Computed values

With N12, we obtain for a Zn atom occupying a Si lattice site (5-fold site) in Cu4 La2 Mg1 Si3 (C222) (on 1 of 9 sublattice sites) a substitution energy E_sub of 1.40 eV.
With BEEF-vdW, we obtain for a Zn atom occupying an Ag lattice site (site 3 of 3) in Ag5 Ba6 Ga1 (C2/m) (on 1 of 10 sublattice sites) (remark: doubtful: it includes the strain energy of another functional's geometry) a substitution energy E_sub of 0.13 eV.
Calculations on a Ti atom occupying a Nb lattice site in B1 Nb2 Ru6 (Fm-3m) (on 1 of 8 sublattice sites) with optB86b-vdW (remark: doubtful: it includes the strain energy of another functional's geometry) yield a substitution energy E_sub of -0.17 eV.
Calculations on a Ga atom occupying an Ag lattice site in Ag3 Pt1 (Pm-3m) (on 1 of 24 sublattice sites) with r2SCAN yield a substitution energy E_sub of -1.08 eV.
With PET-OMAD-S (machine-learned potential), we obtain for Sn substituting for Sc in NiAs-type ScTe (P63/mmc) (1 in 24) a substitution energy E_sub of 2.59 eV.
Calculations on a Cu atom occupying a Co lattice site (site 1 of 3) in Al6 Co5 Ir1 (C2/m) (on 1 of 15 sublattice sites) with PBEsol yield a substitution energy E_sub of 1.07 eV.
Calculations on Mo substituting for Nb in NbAs2 (C2/m) (1 in 16) with HSE06 (remark: doubtful: it includes the strain energy of another functional's geometry) yield a substitution energy E_sub of 1.14 eV.
With MACE-MPA-0 (machine-learned potential), we obtain for Co substituting for Mn (site 1 of 2) in Mn4CrSe8 (R-3m) (1 in 8) a substitution energy E_sub of 1.07 eV.
Calculations on Ge substituting for Al (site 1 of 2) in RhNiAl2 (P4/mmm) (1 in 12) with WC (remark: doubtful: it includes the strain energy of another functional's geometry) yield a substitution energy E_sub of 1.36 eV.
With SevenNet-l3i5 (machine-learned potential), we obtain for a N atom occupying a P lattice site (site 2 of 2) in As1 Ge2 Hg2 P3 (C2) (on 1 of 12 sublattice sites) a substitution energy E_sub of 1.12 eV.
Calculations on a Ga atom occupying a Pb lattice site (site 2 of 2) in Ir1 Li1 O6 Pb2 (R3) (on 1 of 8 sublattice sites) with r²SCAN+SOC yield a substitution energy E_sub of -1.41 eV.
Calculations on Cd substituting for Cu in CuHg2BSe4 (I-4) (1 in 5) with r²SCAN+SOC yield a substitution energy E_sub of -0.02 eV.
Calculations on a Si atom occupying a C lattice site in diniobium carbide (P-3m1) (on 1 of 9 sublattice sites) with PBEsol yield a substitution energy E_sub of 3.00 eV.
With HSE06, we obtain for a Ti atom occupying a Nb lattice site in Mg3 Nb6 O11 (P-3m1) (on 1 of 12 sublattice sites) (remark: doubtful: it includes the strain energy of another functional's geometry) a substitution energy E_sub of -0.37 eV.
With PET-OMat-S (machine-learned potential), we obtain for S substituting for As (site 3 of 4) in In2Al5P3As4 (R3m) (1 in 12) a substitution energy E_sub of -0.24 eV.
Calculations on a Sb atom occupying a Sn lattice site in Fe2 Sn1 Ta1 (Fm-3m) (on 1 of 8 sublattice sites) with r²SCAN+rVV10 (remark: not the ground state) yield a substitution energy E_sub of 0.10 eV.